First-principles data

crystal	system	functional	remark	result
bare Pt(111)	reaction Cl* + H* → HCl (ligand's removal by adsorbed hydrogen; following HCl → Cl* + H*), 1.07 nm² cell	rev-vdW-DF2//r²SCAN+rVV10	not checked against measurements; its electronic state is in doubt	E_act, measured from the start of the reaction coordinate 0.68 eV; barrier for the back reaction of the adsorbed products 0.00 eV; maximum uphill energy along the full pathway through desorption, from any state to any later one 0.93 eV
reconstructed clean monoclinic HfO2(001) in which each replaced O then gave way to 2 F, at 2.8 per nm²	recoil ejection of HfF from the surface, single trajectory, E_recoil = 21.16 eV, HfF with its bridging ligands kicked collectively along the outward normal, 4 Hf–O + 1 Hf–F + 1 F–Hf bonds to the surface, Hf depth 1.21 Å below the top atom, cell area 1.06 nm², 0 K, leaving fragment = kicked atoms + ligands still attached − any lost	r²SCAN molecular dynamics	-	normal kinetic energy of the departing fragment at 13.07 fs 18.91 eV; normal kinetic energy of the departing fragment at 23.72 fs 16.35 eV; normal kinetic energy of the departing fragment at 37.65 fs 13.08 eV; normal kinetic energy of the departing fragment at 52.64 fs 9.84 eV; normal kinetic energy of the departing fragment at 69.54 fs 7.15 eV; normal kinetic energy of the departing fragment at 90.71 fs 4.66 eV